gas-phase ion-pair formation e⁻ + PH(NEt2)2 → PH(NEt2)⁻ + NEt2⁺ (rearranged) + e⁻ / B2GP-PLYP-D3(BJ)//ωB97X-D3(BJ) (remark: not checked against measurements) / 0 K thermochemical limit for the reaction: 7.18 eV
gas-phase ion-pair formation e⁻ + TiF3(NMe2) → TiF2(NMe2)⁺ + F⁻ + e⁻ / CCSD(T)//ωB97X-D3(BJ) (remark: not checked against measurements; some of this molecule's thresholds have a large triples correction) / 0 K thermochemical limit for the reaction: 10.01 eV
the gas-phase dissociative electron attachment e⁻ + GaMe2(hmds) → GaMe(hmds)⁻ + CH3, hmds: bis(trimethylsilyl)amido / ωB97M-V//ωB97X-D3(BJ) (remark: not checked against measurements) / 0 K thermochemical limit for the reaction: 1.63 eV
gas-phase dissociative electron attachment e⁻ + Si(tBu)Cl3 → Si(tBu)Cl2 + Cl⁻ / CCSD(T)//ωB97X-D3(BJ) (remark: not checked against measurements) / 0 K thermochemical limit for the reaction: 1.28 eV